Computed values

(Mg, Si)-codoped AlN in the rocksalt structure (16.7% and 16.7% of cation sites, respectively) (stress-free, one quasi-random Al32Mg8Si8N48 cell) was studied in r2SCAN+rVV10, where its effective number of nearest neighbors of Al equals 5.9, its mean bond length of aluminum atoms equals 2.021 Å, its effective number of nearest neighbors of Si equals 5.8, its mean bond length of silicon atoms equals 1.931 Å, its effective number of nearest neighbors of Mg equals 5.9 and its mean bond length of magnesium atoms equals 2.097 Å.

Within r2SCAN+rVV10, a 6-atom Ru cluster on TiN(111), with a full layer of O in the places of the next N, and H on one O in three (lowest form found, unreacted with the surface) (remark: this method missed its lab check; a larger cell may hold a lower, longer shape; rests on an intact structure that is metastable against reacting with the surface; an idealized termination) is found to have a per-atom dissociation energy of the supported cluster into isolated adatoms of 2.09 eV, a dissociation energy for loss of one atom as an isolated adatom of 3.36 eV, an E/atom above the bulk metal of 2.87 eV, an average binding energy per atom of the supported cluster, free-atom reference (positive = bound) of 3.80 eV, a binding energy relative to separate adsorbed clusters of 4 and 2 atoms (positive if bound) of 4.67 eV and a binding energy relative to separate adsorbed clusters of 3 and 3 atoms (positive if bound) of 4.23 eV.

Within optB88-vdW//rev-vdW-DF2, C₂H₂* dissociation to 2 CH* on Ru(0001) pre-covered with 3.9 O atoms/nm² (1.02 nm² cell) (remark: not checked against measurements) is found to have a Δ_rE for separately adsorbed species of 0.01 eV.

The mean line of the regular N atoms inside the electrode in a stack of ZrO₂ (amorphous) contacted on both sides by TiN(001) was studied in PBEsol ΔSCF on r2SCAN geometries (remark: one small model of the interface; the stack has a lower, rebuilt form), where its N 1s binding energy relative to the Fermi level, calibrated to one measured line equals 397.38 eV.

Within RPBE, Al surface vacancy on C15 Al₂Sc(111) (Al-terminated) (ideal cut, lowest-energy termination) (remark: the same calculation in r2SCAN missed its lab check on pure metals' adatoms) is found to have a migration energy of 0.53 eV and an effective diffusion barrier, formation energy plus migration barrier, stoichiometric crystal at 300 °C of 1.42 eV.

the dissociation of adsorbed CCCCC to adsorbed CCCC and C on the Ru/Si termination of CsCl-type RuSi(110) was studied in harmonic transition-state theory on rev-vdW-DF2 (remark: this method missed its lab check on barriers), where its log₁₀ of the forward rate constant k_f (s⁻¹) at 200 °C equals -5.5, its log₁₀ of the forward rate constant k_f (s⁻¹) at 300 °C equals -2.4 and its log₁₀ of the forward rate constant k_f (s⁻¹) at 400 °C equals -0.2.

gaseous AlMe2(AsH3) (name: (arsine)dimethylaluminium) was studied in B2GP-PLYP-D3(BJ)//ωB97X-D3(BJ) (remark: not checked against measurements), where its VIE equals 6.05 eV, its adiabatic IE equals 5.21 eV, its vertical first electron affinity equals 0.29 eV, its adiabatic electron affinity (AEA) equals 0.67 eV and its anion vertical electron detachment energy (VEDE) equals 0.95 eV.

the elementary step CCHCHCHCHO* + O* → CCHCHCHCO* + OH* on Ni(111) was studied in optB88-vdW//rev-vdW-DF2 (remark: not checked against measurements), where its Δ_rE for separately adsorbed species equals -0.02 eV.